Computed values

According to r²SCAN+rVV10, a Ti atom (bonded to 4 O, and to N of the surface) of intact adsorbed Ti(OiPr)4 on β-Si3N4(0001) with 6.0 NH2 and 6.0 NH per nm² (coverage 0.67 per nm²) has a shortest Ti–O bond length of 1.83 Å, a longest Ti-O bond distance of 1.86 Å, a Ti–N(surf) bond length of 2.39 Å and a height along the surface normal, measured from the adsorbate-free slab's topmost heavy atom of 2.4 Å.
According to r²SCAN+rVV10, the reaction C5H13O2Si* + H2 → C5H14O2Si + H* at a full inhibitor layer of trimethoxy(propyl)silane (bound by Si(nPr)(OMe)3 → SiC5H13O2* + CH2O* + ½ H2; 2.0 per nm²) on bare W(110) (1.48 nm² cell) (remark: the reference surface relaxed to a lower form) has a Bader partial charge on the reacting Si atom in the transition-state structure of 2.21 e.
According to rev-vdW-DF2//r²SCAN+rVV10, a full inhibitor layer of acetic acid (bound by AcOH + H* → C2H3O2* + H2) on Si(100)-(2×1), with one H on each dimer atom (1.18 nm² cell, 6.8 molecules per nm²) (remark: r2SCAN+rVV10 missed its lab check on layers' densities and losses; this layer may not form) has a mean ΔE_rxn per molecule of -0.71 eV and a ΔE for re-adding the most weakly bound molecule to the layer of -0.68 eV.
At the transition-state theory on ωB97M-V//r²SCAN+rVV10 level, the reaction O-[C3H9Si]* + Ta(NMe2)5 → O-Ta(NMe2)4* + [C3H9Si]NMe2 (Ta(NMe2)5 = pentakis(dimethylamido)tantalum) at a full inhibitor layer of (dimethylamino)trimethylsilane (bound by SiMe3(NMe2) + H* → SiC3H9* + C2H7N; 0.7 per nm²) on methylated amorphous SiO2 (a model of SiOCH), with 2.8 Si-CH3 and 1.4 OH per nm² (1.45 nm² cell, gas at 10 Pa) (remark: not checked against measurements; a higher saddle may lie on the way; from a constrained structure, not a true saddle; one patch of a glass that a learned potential made; the separated products may be too high; the slab may have a lower form; with estimated vibrations) shows a log₁₀ of the net reaction rate per surface site (s⁻¹) at 150 °C, side reactions ignored of -22.0, a log₁₀ of the net reaction rate per surface site (s⁻¹) at 250 °C, side reactions ignored of -18.2 and a log₁₀ of the net reaction rate per surface site (s⁻¹) at 350 °C, side reactions ignored of -15.6.
At the harmonic transition-state theory on r²SCAN+rVV10//rev-vdW-DF2 level, the reaction Ru(C2H5)Cp(CO)2* → Ru(C2H5)(CO)2* + (Cp)* on Ru(0001) precovered with 7.5 H per nm² (surface cell area 1.59 nm²) (remark: the same calculation in rev-vdW-DF2 missed its lab check on clean surfaces' barriers; DFT didn't follow the whole path; may be too fast, as any rise to the separated fragments isn't counted) shows a log10 of the forward rate constant in s⁻¹ at 200 °C of 7.3, a log10 of the forward rate constant in s⁻¹ at 300 °C of 8.3, a log10 of the forward rate constant in s⁻¹ at 400 °C of 9.0 and a log10 of the probability of reaction per impinging gas molecule at 300 °C, provided the layer does not block it of 0.0.
According to r2SCAN, an In atom (bonded to 6 O; 2.63 Å from the defect) at interstitial H (charge -1; as a hydroxyl; nearest metals Zn at 2.3 Å, Zn at 2.5 Å, In at 2.6 Å, In at 2.6 Å and Ga at 3.0 Å) in non-crystalline InGaZnO₄ formed by cooling at 3 kelvin per picosecond (remark: such values missed their lab check, which had only other elements; a learned potential made the glass; it may ionize in a larger cell; metals trap two of the electrons, and in HSE06 such forms are almost never as stable as charge +1) has a ¹¹⁵In C_Q of 206 MHz and an EFG tensor asymmetry of 0.51.
According to HSE06 on r²SCAN geometries, a Zn atom (neighbours O at 1.88, 1.98, 1.98 and 2.05 Å; H at 1.75 Å; nearest metal In at 2.91 Å; 1.75 Å from the defect) at interstitial H (charge 0; as H on metal; nearest metals Zn at 1.7 Å, In at 2.1 Å, In at 3.0 Å, In at 3.1 Å and In at 3.2 Å) in non-crystalline In-Zn oxide of metal composition In:Zn = 5:1 (remark: a learned potential made the glass; the structure isn't a minimum in HSE06; the isotropic part lacks core polarization; this form is never the stable one in HSE06) has an isotropic ⁶⁷Zn hyperfine coupling constant of -77.4 MHz, a smallest-magnitude principal value of the ⁶⁷Zn hyperfine tensor of -65.4 MHz, an intermediate-magnitude principal component of the zinc-67 hyperfine interaction of -70.9 MHz and a largest-magnitude ⁶⁷Zn A-tensor principal component of -95.9 MHz.
At the ωB97M-V/SMD//B3LYP-D4 level, the wet-etch step in which H₃PO₄ in water breaks the Sc-O bond of the Sc₂O₃ cluster model Sc(OH)F(H₂O)-OSc(OH)₂(H₂O) (explicit solvation by 3 further H2O, 1 mol dm⁻³ etchant, mechanism in which the metal first coordinates the new ligand) (remark: this method missed its lab check; rough, as its top isn't a saddle; the metal has fewer neighbors than in many solids, so may react far more easily than its film; the metal may hold too few waters; ωB97M-V's barriers on metals are below measured ones; forms with a further bridge, which can be much lower, were left out) shows a gas-phase ΔEel part of the activation Gibbs energy at 25 °C of 65.7 kJ/mol, a continuum solvation correction ΔΔG_solv to the free-energy barrier at 25 °C of -16.8 kJ/mol, a ZPE contribution to ΔG‡ at 25 °C of -10.1 kJ/mol, a thermal enthalpy contribution to ΔG‡ at 25 °C of 1.9 kJ/mol and a −TΔ‡S (25 °C) of -5.8 kJ/mol.
According to LDA, Ga-doped rocksalt Al₀.₇₅Sc₀.₂₅N with 8.33% of the cation sites substituted (fully relaxed, single Al₃₂Sc₁₂Ga₄N₄₈ SQS) (remark: the same calculation in r2SCAN+rVV10 missed its lab check) has a relative energy (wurtzite phase = 0) of 104.4 meV per formula unit.
According to RPBE, fluorite-type LaH₂ has an a-axis lattice constant of 5.708 Å. As measured, it has a = 5.663 Å (fluorite).
According to HSE06, an aluminum–vacancy defect pair (Al_Si–v_N) in sinoite (Si₂N₂O) (charge -1, spin 1/2, about C1 symmetry, nucleus: O with 2 Si at 1.62 to 1.65 Å, 1.65 Å from the atom with the most spin) has a smallest-magnitude principal value of the ¹⁷O hyperfine tensor of -20.1 MHz, a ¹⁷O principal hyperfine coupling constant (middle by magnitude) of -20.8 MHz, a ¹⁷O principal hyperfine coupling constant (largest in magnitude) of -38.2 MHz and a core-polarisation term of the isotropic ¹⁷O HFCC of 4.15 MHz.
At the transition-state theory on r²SCAN+rVV10 level, tricarbonyl(trimethylenemethane)ruthenium adsorbed on a full inhibitor layer of 3-hexyne (bound by hexyne + H* → C6H11*; 2.7 per nm²) on amorphous TiO₂ with 4.1 OH/nm² (at a gas pressure of 10 Pa, in a 1.46 nm² simulation cell) (remark: not checked against measurements; one patch of a glass that a learned potential made; with estimated vibrations) shows a log10 of the fractional coverage of physisorbed or chemisorbed intact molecules in equilibrium with the gas at 250 °C, not counting reactions of -9.8.
According to PW6B95-D3(BJ)//ωB97X-D3(BJ), the gas-phase abstraction Ru(cymene)(tmm) + H → Ru(cyclo[C(CH(CH3)2)CHCHC(CH2)CHCH])(tmm) + H2 (cymene: p-cymene, tmm: trimethylenemethane) (remark: the same calculation in ωB97M-V missed its lab check on activation energies) has an activation enthalpy at 298 K relative to the separated reactants on the doublet surface of 14.1 kJ/mol.
At the ωB97X-D3(BJ) level, the gas-phase silylation MoH2Cp2 + SiH4 → MoH2(SiH3)Cp + CpH shows a first reactant's reacting Mo–C bond length of 2.22 Å, a MBO(Mo–C) for the reacting bond in the first reactant of 2.41, a Hirshfeld partial charge on the Mo atom of the first reactant of 0.35 e, a d(H–Si) of the reacting bond in the second reactant of 1.48 Å and a MBO(H–Si) for the reacting bond in the second reactant of 0.96.
At the harmonic transition-state theory on r²SCAN+rVV10//rev-vdW-DF2 level, the bimolecular surface step from Al(N(CH₃)₂)2* + RuCl₂(CO)₃* to Al(N(CH₃)₂)2Cl* + RuCl(CO)₃* on RuAl(100) terminated by Al atoms (remark: the same calculation in rev-vdW-DF2 missed its lab check on barriers; close to its periodic image, so may depend on the cell's size; a lower path, on which other bonds change too, may exist) shows a log10 of the reverse reaction rate per site in s⁻¹ at unit coverages and 300 °C of 0.0.
At the transition-state theory on r²SCAN+rVV10 level, acetic acid adsorbed on amorphous MoO₃ with 4.1 × 10¹⁴ OH/cm² (model of Mo native oxide) (1.46 nm² supercell) (remark: not checked against measurements; one patch of a glass that a learned potential made) shows an Arrhenius E_des for intact molecular desorption at 250 °C of 1.07 eV, a log10(ν_des / s⁻¹) for desorption of the intact molecule at 250 °C of 17.5, a log10(k_des/s⁻¹) for molecular desorption at 150 °C of 4.8, a log10(k_des/s⁻¹) for molecular desorption at 250 °C of 7.3, a log10(k_des/s⁻¹) for molecular desorption at 350 °C of 8.9 and a log10(k_des/s⁻¹) for molecular desorption at 450 °C of 10.1.
At the B3LYP-D4/C-PCM with no outer waters level, [Bi(CH₃N₅)(OH)(H₂O)₅]²⁺(aq) (distorted pentagonal bipyramidal, singlet, ligand bound by 1 ring N, protonated at ring N; ligand, in any protonation state: 5-aminotetrazolate) shows a Bi–N(ring) bond length of 2.477 Å, a Bi–OH bond length of 2.149 Å, a minimum Bi–O(H2O) bond distance of 2.504 Å and a longest Bi–OH2 bond length of 2.811 Å.
According to optB88-vdW//rev-vdW-DF2, the splitting of adsorbed CH₂NH₂ into adsorbed CH₂NH and one hydrogen adatom on the silicon-terminated (210) face of HfSi (axis lengths b < c < a) (remark: not checked against measurements) has a reaction energy E_rxn, non-interacting separate adsorbates of -0.21 eV.
At the r²SCAN+rVV10 level, the reaction Si-N + HF → Si-F + H-N of one molecule with one Si-N bond in hydrogenated amorphous SiCN with 21 atomic percent hydrogen (simulated as Si₄₆N₃₂C₂₆H₂₈) (one representative 1.73 Å bond, attacked Si coordinated by 2 N and 2 C, leaving N by 3 Si at 121° and 122° to that bond) (remark: the glass is a bond-switching model; this glass's gap and easiest reactions may be those of defects) shows a ZPE correction to the energy of the unreacted molecule next to the bond (relative to the free gas and bare glass) of 0.03 eV.
According to r²SCAN+rVV10, wurtzite-type AlN with beryllium substituted on 12.5% and germanium on 12.5% of the cation sites (fully relaxed, single Al₃₆Be₆Ge₆N₄₈ SQS) has a calculated density of 3.644 g/cm^3, an effective polar phonon frequency perpendicular to the c axis of 641 cm⁻¹ and an effective polar phonon frequency along c of 597 cm⁻¹.
At the transition-state theory on r²SCAN+rVV10 level, the reaction O-H* + Ru(EtCp)2 → O-Ru(EtCp)* + EtCpH (Ru(EtCp)2 = bis(ethylcyclopentadienyl)ruthenium) at a full inhibitor layer of bis(dimethylamino)dimethylsilane (bound by SiMe2(NMe2)2 + H* → SiC4H12N* + C2H7N; 2.3 per nm²) on hydroxylated monoclinic ZrO2(-111), with 4.5 bridging OH per nm² (1.33 nm² cell, gas at 10 Pa) (remark: not checked against measurements; from a constrained structure, not a true saddle; the final products' energy is unknown; the reference layer relaxed to a lower form; with estimated vibrations) shows a log₁₀ of the net reaction rate per surface site (s⁻¹) at 150 °C, side reactions ignored of -75.2, a log₁₀ of the net reaction rate per surface site (s⁻¹) at 250 °C, side reactions ignored of -61.2 and a log₁₀ of the net reaction rate per surface site (s⁻¹) at 350 °C, side reactions ignored of -51.6.
According to LAK on r²SCAN geometries, an In atom (neighbours O at 2.15, 2.18, 2.19 and 2.42 Å; H at 1.80 Å; nearest metal In at 3.19 Å; 1.8 Å from the defect) at an O vacancy holding two H (charge +2; as one H on metal and a hydroxyl; the missing O was bonded to 4 In; nearest metals In at 2.0 Å, In at 2.3 Å, In at 2.4 Å, In at 3.0 Å and In at 3.7 Å) in amorphous form of In₂O₃ (remark: such values missed their lab check, which had only other elements; a learned potential made the glass) has a ¹¹⁵In C_Q of -336 MHz and an EFG tensor asymmetry of 0.51.
According to ωB97M(2)//PBE0-D3(BJ), the gas-phase reaction Pt(vtms)(CO)3 → Pt(CO)3 + SiMe3(vinyl) (vtms: vinyltrimethylsilane) (remark: not checked against measurements) has a bond-breaking enthalpy at 298 K of 52.6 kJ/mol.
According to r2SCAN, SiGe (F-43m) with In on 0.926% of the Si sites (2.2×10²⁰ cm⁻³) (ordered alloy, periodic array of neutral dopants, at the undoped r2SCAN lattice, no spin-orbit coupling) (remark: not checked against measurements) has a number of free holes contributed by each dopant atom of 1.